{"compound": "Sn7Ge6Si3", "space_group": "Pm", "method": "r²SCAN+rVV10", "formation energy [eV/atom]": 0.09}